According to r²SCAN+rVV10, H2S on a GaN(0001) slab with 75% as many F as top Ga atoms (associative (non-dissociative) adsorption at 0.95 nm⁻²) (remark: not checked against measurements; the slab has an unscreened polarization field; a bond of the surface opens) has an adsorption energy E_ads (negative = exothermic) of -1.59 eV.
At the HSE06-D3//r²SCAN+rVV10 level, ZrCp(NMe2)3 adsorbed on bare MgO(100) (coverage 0.71 per nm², intact) (remark: not checked against measurements; a bond of the surface opens) shows an adsorption energy E_ads (negative = exothermic) of -1.70 eV.
At the RPBE//rev-vdW-DF2 level, MoO2(acac)2 adsorbed on Mo(110) precovered with 3.4 C2H5 per nm² (1.75 nm² cell, acac: acetylacetonate) (remark: the same calculation in rev-vdW-DF2 missed its lab check on clean surfaces) shows an E_ads (negative if bound) of -0.90 eV.
At the RPBE-D3//r²SCAN+rVV10 level, Si(OEt)4 adsorbed on bare Ge(100), with buckled dimers (p(2×2)) (associative (non-dissociative) adsorption at 0.78 nm⁻²) (remark: the same calculation in r2SCAN+rVV10 missed its lab check) shows an adsorption energy E_ads (negative = exothermic) of -0.91 eV.
According to ωB97M-V//r²SCAN+rVV10, SiH2/fluorinated m-HfO2(-111) (18.3 F nm⁻²) (associative (non-dissociative) adsorption at 0.76 nm⁻²) (remark: not checked against measurements; the surface is metastable, as it has a lower form; a bond of the surface opens) has an adsorption energy E_ads (negative = exothermic) of -1.00 eV.
At the rev-vdW-DF2 level, HCl adsorbed on Si-terminated tetragonal MoSi2(112) precovered with 9.7 N per nm² (1.24 nm² cell) (remark: this method missed its lab check on clean surfaces; the surface itself rearranges; an adsorbed state may be short-lived; only a state on top of the layer, and a chemisorbed one may have been missed; the layer has a lower arrangement that the search missed; may include a further rebuilding of the surface) shows an E_ads (negative if bound) of -0.38 eV.
At the HSE06-D3//r²SCAN+rVV10 level, AlBr3 on hydroxylated α-Al2O3(0001) with 15.3 bridging OH per nm² (associative (non-dissociative) adsorption at 0.73 nm⁻²) (remark: not checked against measurements; counts from the monomer, though the vapour can be largely dimers) shows an adsorption energy E_ads (negative = exothermic) of -3.26 eV.
According to rev-vdW-DF2//r²SCAN+rVV10, adsorbed HCOOH on alpha-cristobalite SiO2(101), 4.9 single SiOH/nm² (associative (non-dissociative) adsorption at 0.61 nm⁻²) (remark: the same calculation in r2SCAN+rVV10 missed its lab check) has an adsorption energy E_ads (negative = exothermic) of -0.79 eV.
At the rev-vdW-DF2//r²SCAN+rVV10 level, BF3/Si(100)-(2×1) with OH and H on opposite ends of each dimer and every OH on the same side of the row (associative (non-dissociative) adsorption at 0.85 nm⁻²) (remark: not checked against measurements) shows an adsorption energy E_ads (negative = exothermic) of -0.83 eV.
At the rev-vdW-DF2 level, SiFI3(ads) on NbSi2(10-12) with Si termination (remark: this method missed its lab check) shows an E_ads (negative if bound) of -0.76 eV and a formation energy referenced to gas-phase HF, SiH4, HI and H2 of -3.93 eV.
At the ωB97M-V//r²SCAN+rVV10 level, ZnEt2 adsorbed on bare InP(110) (coverage 0.68 per nm², intact) (remark: the same calculation in r2SCAN+rVV10 missed its lab check) shows an adsorption energy E_ads (negative = exothermic) of -1.17 eV.
At the ωB97M-V//r²SCAN+rVV10 level, BuPO3H2 adsorbed on 4H-SiC(0001), with one OH on each top Si atom (associative (non-dissociative) adsorption at 0.56 nm⁻²) (remark: not checked against measurements; an idealized termination) shows an adsorption energy E_ads (negative = exothermic) of -1.07 eV.
At the rev-vdW-DF2//r²SCAN+rVV10 level, SiH3(NiPr2) adsorbed on Si0.5Ge0.5(100)-(2×1), with one H on each dimer atom (coverage 0.82 per nm², intact) (remark: not checked against measurements; one random arrangement of the alloy) shows an adsorption energy E_ads (negative = exothermic) of -0.46 eV.
At the HSE06-D3//r²SCAN+rVV10 level, benzaldehyde adsorbed on hydroxylated monoclinic ZrO2(-111), with 4.5 bridging OH per nm² (associative (non-dissociative) adsorption at 0.75 nm⁻²) (remark: not checked against measurements; a bond of the surface opens) shows an adsorption energy E_ads (negative = exothermic) of -1.64 eV.
According to r²SCAN+rVV10, Si(nPr)Cl3 adsorbed on amorphous Si2N2O with 1.7 NH2, 3.4 OH and 3.4 NH per nm² (associative (non-dissociative) adsorption at 0.85 nm⁻²) (remark: not checked against measurements; one small patch, and a learned potential made the glass; the surface is metastable, as it has a lower form) has an adsorption energy E_ads (negative = exothermic) of -0.65 eV.
At the r²SCAN+rVV10 level, SiHCl3 on the TiN(111) surface passivated by a complete layer of NH where the next N layer would be (associative (non-dissociative) adsorption at 1.08 nm⁻²) (remark: not checked against measurements; an idealized termination) shows an adsorption energy E_ads (negative = exothermic) of -0.39 eV.
According to rev-vdW-DF2, N2 adsorbed on Ru(0001) with a precoverage of 7.9 CO nm⁻² (1.02 nm² of surface per periodic cell) (remark: this method missed its lab check on clean surfaces) has an E_ads (negative if bound) of -0.66 eV and an adsorption energy penalty vs. the clean surface (positive = weaker binding) of 0.08 eV.
At the RPA@PBEsol//r²SCAN+rVV10 level, HF adsorbed on bare W(110) (coverage 0.88 per nm², intact) (remark: not checked against measurements; at best metastable, as a reacted form is lower in r2SCAN+rVV10) shows an adsorption energy E_ads (negative = exothermic) of -0.13 eV.
According to r²SCAN+rVV10//rev-vdW-DF2, CHCF adsorbed on the Ir(111) surface (remark: the same calculation in rev-vdW-DF2 missed its lab check) has an E_ads (negative if bound) of -4.12 eV and an energy of formation from CH4(g), HF(g) and H2(g) of 2.30 eV.
According to HSE06-D3//r²SCAN+rVV10, HNMe2 adsorbed on hydroxylated wurtzite ZnO(0001), with 5.6 bridging OH per nm² (associative (non-dissociative) adsorption at 0.92 nm⁻²) (remark: not checked against measurements; the slab has an unscreened polarization field; a bond of the surface opens) has an adsorption energy E_ads (negative = exothermic) of -1.09 eV.
According to optB88-vdW//rev-vdW-DF2, tmeda adsorbed on Ni-terminated δ-Ni2Si(100) (axes b < a < c) (tmeda: tetramethylethylenediamine) (remark: the same calculation in rev-vdW-DF2 missed its lab check) has an E_ads (negative if bound) of -2.56 eV and an energy of formation from CH4(g), NH3(g) and H2(g) of 3.16 eV.
According to r²SCAN+rVV10//rev-vdW-DF2, atomic I adsorbed on Al/Sc-terminated Al3Sc(111) (remark: the same calculation in rev-vdW-DF2 missed its lab check) has an E_ads (negative if bound) of -3.10 eV and an E_form using HI gas and H2 gas as references of -2.01 eV.
According to RPBE-D3//r²SCAN+rVV10, NF3 on an unpassivated rutile TiO2(110) surface (associative (non-dissociative) adsorption at 0.87 nm⁻²) (remark: not checked against measurements; depends on the slab's thickness) has an adsorption energy E_ads (negative = exothermic) of -0.19 eV.
At the RPBE-D3//r²SCAN+rVV10 level, HfCl4/monolayer WSe2, freestanding (associative (non-dissociative) adsorption at 0.66 nm⁻²) (remark: not checked against measurements) shows an adsorption energy E_ads (negative = exothermic) of -0.54 eV.
At the r²SCAN+rVV10 level, Ta(NtBu)(NEt2)3 adsorbed on bare Co(0001) (associative (non-dissociative) adsorption at 0.68 nm⁻²) (remark: this method missed its lab check; partly dissociated, with a bond stretched by over 18%) shows an adsorption energy E_ads (negative = exothermic) of -2.07 eV.
According to ωB97M-V//r²SCAN+rVV10, aniline adsorbed on bare bixbyite In2O3(111) (associative (non-dissociative) adsorption at 0.56 nm⁻²) has an adsorption energy E_ads (negative = exothermic) of -1.83 eV.
At the r²SCAN+rVV10//rev-vdW-DF2 level, CH3CH2OH adsorbed on Ni(111) (remark: the same calculation in rev-vdW-DF2 missed its lab check) shows an E_ads (negative if bound) of -0.83 eV and an energy of formation from CH4(g), H2O(g) and H2(g) of 1.01 eV.
According to ωB97M-V//r²SCAN+rVV10, SiPh(OMe)3 adsorbed on β-Si3N4(0001) with 6.0 F and 6.0 NH per nm² (associative (non-dissociative) adsorption at 0.67 nm⁻²) (remark: not checked against measurements) has an adsorption energy E_ads (negative = exothermic) of -0.85 eV.
According to optB88-vdW//rev-vdW-DF2, AlClI2 adsorbed on Al/Ni-terminated NiAl(110) (remark: the same calculation in rev-vdW-DF2 missed its lab check; a pose with a barely broken bond is lower; some starts fell apart, so it may be short-lived) has an E_ads (negative if bound) of -1.94 eV and a formation energy (reference phases: Al(s), HCl(g), HI(g), H2(g)) of -5.00 eV.
According to r²SCAN+rVV10//rev-vdW-DF2, HN(CH3)2 adsorbate on PtSi(011) with Si termination, indexed with axes b < a < c (remark: the same calculation in rev-vdW-DF2 missed its lab check) has an E_ads (negative if bound) of -1.93 eV and an energy of formation from CH4(g), NH3(g) and H2(g) of 0.18 eV.
At the RPA@PBEsol//r²SCAN+rVV10 level, amorphous InGaZnO4 bearing 6.9 OH per nm², with adsorbed HF (associative (non-dissociative) adsorption at 0.86 nm⁻²) (remark: not checked against measurements; one small patch, and a learned potential made the glass; the surface is metastable, as it has a lower form; at best metastable, as a reacted form is lower in r2SCAN+rVV10; a bond of the surface opens) shows an adsorption energy E_ads (negative = exothermic) of -0.71 eV.
At the r²SCAN+rVV10 level, ZnEt2 adsorbed on a free monolayer of WS2 (associative (non-dissociative) adsorption at 0.72 nm⁻²) (remark: not checked against measurements) shows an adsorption energy E_ads (negative = exothermic) of -0.50 eV.